According to HSE06 on r²SCAN+rVV10 geometries, perovskite (SrTiO₃)_4 containing 1 Sr-site La and 1 Ti-site Al (lowest-energy configuration found, (001) film coherently strained to SrRuO₃, space group P1) (remark: not checked against measurements; for one orientation of the dopants) has a calculated E_gap of 3.45 eV.
According to HSE06 on r²SCAN+rVV10 geometries, monoclinic (P21/c) Hf0.25Zr0.75O2 with uncompensated vacancies on 4.69% of the O sites (stress-free, one quasi-random Zr24Hf8O61 cell) (remark: not checked against measurements) has a calculated E_gap (counting any defect levels) of 1.53 eV.
At the PBEsol level, zinc blende Al0.75Sc0.25N with Mg on 6.25% of the cation sites and compensating vacancies on 2.08% of the N sites (stress-free, one quasi-random Al33Sc12Mg3N47 cell) (remark: the same calculation in HSE06 missed its lab check) shows a calculated E_gap (counting any defect levels) of 0.62 eV.
At the HSE06 on r²SCAN+rVV10 geometries level, lanthanum-doped Hf₀.₅Zr₀.₅O₂, monoclinic P21/c polymorph, 6.25% cation-site substitution, 1.56% of O sites vacant as compensation (zero external stress, random alloy modelled by one Hf₁₅Zr₁₅La₂O₆₃ SQS) (remark: not checked against measurements) shows a calculated E_gap (counting any defect levels) of 5.03 eV.
At the HSE06 on r²SCAN+rVV10 geometries level, antipolar orthorhombic Pbca Hf₀.₅Zr₀.₅O₂ (coherent with the (111) plane of the polar phase at 0% biaxial strain, in its own most stable orientation, one SQS supercell (Hf₁₆Zr₁₆O₆₄)) (remark: not checked against measurements) shows a calculated E_gap of 5.65 eV.
According to PBEsol, sphalerite-type GaN with Yb occupying 16.7% of the cation sublattice (zero external stress, random alloy modelled by one Ga₄₀Yb₈N₄₈ SQS) (remark: the same calculation in HSE06 missed its lab check; 4f levels left out) has a calculated E_gap (counting any defect levels) of 1.87 eV.
According to HSE06 on r²SCAN+rVV10 geometries, Cd-substituted ZnO in the layered hexagonal phase, kept flat, with Cd at 8.33% cation-site occupancy (zero external stress, random alloy modelled by one Zn₄₄Cd₄O₄₈ SQS) (remark: this method missed its lab check) has a calculated E_gap (counting any defect levels) of 2.51 eV.
According to r²SCAN+rVV10, Hf₀.₅Zr₀.₅O₂ (polar orthorhombic Pca2₁) doped with La on 6.25% of the cation sublattice and charge-balanced by vacancies on 1.56% of O sites ((111) growth plane, -3% biaxial strain, disorder represented by a single quasi-random Hf₁₅Zr₁₅La₂O₆₃ supercell) (remark: not checked against measurements) has a calculated E_gap (counting any defect levels) of 4.13 eV.